## LuBr2 (space group P63/mmc)
PBE results
largest atomic moment: 0.32 μB
magnetisation: 0.00 T
lead of parallel spins over the best other order: -1 meV per magnetic atom